DFT results

compound & case & method & remark & A$_{iso}$(⁷⁵As) [MHz] & axial component T of the As-75 hyperfine tensor (A∥ = a$_{iso}$ + 2T) [MHz] \\
\hline
tetragonal GeO$_2$ & vacancy–As defect pair (V$_{\mathrm{O}}$–As$_{\mathrm{Ge}}$), charge 0, spin 1/2, about Cs symmetry, nucleus: As with 5 O at 1.90 to 2.00 Å, part of the defect, 2.79 Å from the atom with the most spin & PBEsol on HSE06 geometries & this charge is never the stable one; the isotropic part lacks core polarization; in a test radical the isotropic part was over 25% off the all-electron value & 2119 & -3.18 \\
zinc-blende GaAs & Ga–B defect pair (Ga$_{\mathrm{As}}$–B$_{\mathrm{Ga}}$), charge -1, spin 1/2, about Cs symmetry, nucleus: As with 4 Ga at 2.46 Å, 8.01 Å from the atom with the most spin, mean of 2 alike & PBEsol on HSE06 geometries & the isotropic part lacks core polarization; in a test radical the isotropic part was over 25% off the all-electron value & 12.3 & 9.30 \\